First-principles data

overlayer of SiH3 on Si-terminated C54-phase TiSi2(111), lateral cell area: 1.36 nm² by rev-vdW-DF2 (remark: the surface itself rearranges; lies above a mixture of thinner and denser layers in rev-vdW-DF2) → work function of the adsorbate-covered surface at 7.3 per nm² 4.49 eV, mean Bader charge per adsorbate at 7.3 per nm² -0.15 e